First-principles data

Compound; Space group; Method; Remark; ΔH_mix relative to BaNbO3 (Pm-3m) and BaSnO3 (Pm-3m) [meV per atom]
SnNbBa2O6; Fm-3m; HSE06; doubtful: it includes the strain energy of another functional's geometry; 75.96